Computed values

Calculations on Zr2TiPd4Sb4 (space group I-42m) with PBEsol yield a mean electron effective mass of 0.35 electron masses.

With PBEsol, we obtain for a neutral Si-on-Sn antisite (Si_Sn) (next to 2 Ge and 2 Si) in Si5Ge3Sn2 (space group Cm) (30 atoms per supercell, pure elements as reference) a formation energy of -0.1 eV.

Calculations on the (1 1 0) TlPS3 surface (space group Immm) (t_film = 15.4 Å) with optB88-vdW (remark: doubtful: it includes the strain energy of another functional's geometry) yield a surface energy of 0.2 J/m².

Calculations on the (0 1 0) BaAgSbSe3 surface (space group P21/m) (t_film = 6.3 Å) with r²SCAN yield an electron affinity of 3.6 eV.

Calculations on Sc6RuGe2 (space group P-62m) with PET-MAD-S 1.6 (machine-learned potential) yield a shear modulus (Hill average) of 38.72 GPa, a Young's modulus (Hill average) of 99.49 GPa, an elastic constant C11 of 127.7 GPa, an elastic constant C12 of 53.27 GPa, an elastic constant C13 of 59.44 GPa and an elastic constant C33 of 97.34 GPa.

Calculations on neutral interstitial F (F_i) in CsRbTeF6 (space group P3) (27 atoms per supercell, pure elements as reference) with LDA (remark: doubtful: it includes the strain energy of another functional's geometry) yield a formation energy of -1.2 eV.

Calculations on Ti4Nb3VN8 (space group Cm) with LDA yield a density of states within about 0.4 eV of the Fermi level of 0.456 states/eV per atom.

Calculations on V4Pt (space group R-3m) with MEAM (force field) yield a bulk modulus of 176 GPa.

Calculations on a neutral Cr vacancy (next to 8 Cr) in WCr3 (space group Fm-3m) (32-atom cell, W-rich) with BEEF-vdW (remark: doubtful: it includes the strain energy of another functional's geometry) yield a formation energy of 3.3 eV.

Calculations on BaCu3In (space group I4mm) with PET-OMat-S (machine-learned potential) yield a volume of 22 Å³ per atom.

Calculations on a sheet of Po3Bi2 (space group R-3m) (2L) with PBEsol+D3 yield an electron affinity of 4.5 eV.

Calculations on substitutional Ag on the Au site (Ag_Au) (site 1 of 3) in Ba2Au4Sn3Sb (space group C222) (sublattice concentration 1/12) with PBEsol yield a substitution energy of 0.4 eV.

Calculations on the (100) surface of GaAlBAs3 (space group Imm2) (7.5 Å film) with HISS yield a computed smallest direct gap of 1.701 eV.

Calculations on substitutional Zr on the Ta site (Zr_Ta) (site 3 of 3) in Ta5W4Mo (space group P4/mmm) (sublattice concentration 1/20) with MACE-MPA-0 (machine-learned potential) yield a substitution energy of 0.8 eV.

With optPBE-vdW, we obtain for a neutral Au vacancy (5-fold site) in Y2PdAu3Ga4 (space group P-4m2) (30-atom cell) a density of states within about 0.4 eV of the Fermi level of 0.515 states/eV per atom.

With r²SCAN, we obtain for the (001) surface of Ca2BiF (space group P21/c) (10.3 Å film) an ionization potential of 4.2 eV.

Calculations on the (1 1 0) IrPt8 surface (space group I4/mmm) (t_film = 5.9 Å) with vdW-DF2 yield a work function of 5.6 eV.

Calculations on TiAu2 (space group I4/mmm) with PBEsol+DMFT yield a largest lasting moment of a d shell in the paramagnet of 0.419 μB and a largest instantaneous moment of a d shell of 1.688 μB.

With r²SCAN, we obtain for Au4Cu2Zn3 (space group C2/m) a bulk modulus of 138 GPa.

Calculations on substitutional Ir on the Nb site (Ir_Nb) in GdNbO4 (space group C2/c) (sublattice concentration 1/4) with PBEsol yield a lattice constant a of 6.962 Å, a lattice constant b of 10.97 Å, a lattice constant c of 5.060 Å, a mean distance from the doped site to its 4 nearest neighbours of 1.918 Å and a change in volume per atom of -0.305 %.

Calculations on the (10-10) surface of Fe2PtNi (space group R-3m) (5.3 Å film) with r²SCAN yield a density of states within about 0.2 eV of the Fermi level of 0.846 states/eV per atom, a spin polarisation near the Fermi level of -61.21 % and a largest spin moment on one atom of 3.214 μB.

With PBEsol, we obtain for the (11-20) BaSrCl4 surface (space group R-3m) (t_film = 7.5 Å) an ionization potential of 6.0 eV.

With r²SCAN, we obtain for RuOsPO5 (space group C2/c) a formation energy of -1.3 eV per atom.

With MACE-MPA-0 (machine-learned potential), we obtain for the (001) surface of AuAg (space group Imma) (16.2 Å film) a surface energy of 0.8 J/m².